DFT results

- Sn2TiO4 in P42/mbc, holes in the valence band: r2SCAN + SOC (remark: The undoped crystal's own electrons and holes change the coefficient by 10 μV/K or more up to 10¹⁸ per cm³ at 900 K, and the second set's often at heavier doping and lower temperature too. Those values hang on the gap, and on giving electrons and holes the same relaxation time. r2SCAN usually makes a gap too narrow) peak τ-scaled power factor σS²/τ at 300 K 11 ×10¹⁰ W/(m K² s), peak τ-scaled power factor σS²/τ at 600 K 23 ×10¹⁰ W/(m K² s), peak τ-scaled power factor σS²/τ at 900 K 29 ×10¹⁰ W/(m K² s)